Calculated properties

crystal  system  method  remark  result
gas-phase reaction Rh(allyl)(C2H4)2 + NH3 → Rh(NH2)(C2H4)2 + propene  -  ωB97M-V//PBE0-D3(BJ)  not checked against measurements  heat of reaction at 298 K (ΔH, negative if exothermic) 108.1 kJ mol⁻¹; reaction free energy at 298 K and 1 bar 96 kJ mol⁻¹; reaction free energy at 500 K and 1 bar 88 kJ mol⁻¹; reaction free energy at 700 K and 1 bar 80 kJ mol⁻¹
gas-phase reaction Ta(CH3)3Cl2 → Ta(CH2)(CH3)Cl2 + CH4  -  r2SCAN+rVV10//PBE0-D3(BJ)  not checked against measurements  ΔH_rxn at 298 K 65.9 kJ mol⁻¹
gas-phase reaction TeH(NCO) → Te + HNCO  -  CCSD(T)//PBE0-D3(BJ)  not checked against measurements; spin-orbit coupling is treated only roughly  heat of reaction at 298 K (ΔH, negative if exothermic) 46.9 kJ mol⁻¹
gas-phase reaction WF6 + NH3 → WF5(NH2) + HF  -  CCSD(T)//PBE0-D3(BJ)  not checked against measurements  heat of reaction at 298 K (ΔH, negative if exothermic) 38.3 kJ mol⁻¹
gas-phase reaction WCl5 + cyclo[CH2SiH2CH2SiH2] → W(CH2SiH2CH2SiH2Cl)Cl4  second reactant: a molecular model of a carbosilane ring of two Si; surface modeled: a low-k organosilicate  ωB97M-V//ωB97X-D3(BJ)  not checked against measurements; strong spin-orbit coupling is left out  heat of reaction ΔH at 298 K -116.5 kJ mol⁻¹; Gibbs free energy change for the reaction at 100 °C and 1 bar -57.6 kJ mol⁻¹; Gibbs free energy change for the reaction at 200 °C and 1 bar -40.7 kJ mol⁻¹; Gibbs free energy change for the reaction at 300 °C and 1 bar -23.8 kJ mol⁻¹; Gibbs free energy change for the reaction at 400 °C and 1 bar -7.0 kJ mol⁻¹
gas-phase reaction SiMe3(iPr) → SiHMe3 + propene  -  r2SCAN-D4//PBE0-D3(BJ)  not checked against measurements  heat of reaction at 298 K (ΔH, negative if exothermic) 114.9 kJ mol⁻¹
gas-phase reaction ZnCl(NEt2) → ZnHCl + EtN=CHMe  -  r2SCAN-D4//PBE0-D3(BJ)  not checked against measurements  heat of reaction at 298 K (ΔH, negative if exothermic) 85.6 kJ mol⁻¹
gas-phase ligand-exchange reaction MoO2Br2 + SiH2Cl2 → MoH(O)2Br + SiHBrCl2  -  ωB97M-V//ωB97X-D3(BJ)  not checked against measurements  heat of reaction ΔH at 298 K 37.7 kJ mol⁻¹; Gibbs free energy change for the reaction at 100 °C and 1 bar 32.0 kJ mol⁻¹; Gibbs free energy change for the reaction at 200 °C and 1 bar 30.2 kJ mol⁻¹; Gibbs free energy change for the reaction at 300 °C and 1 bar 28.3 kJ mol⁻¹; Gibbs free energy change for the reaction at 400 °C and 1 bar 26.4 kJ mol⁻¹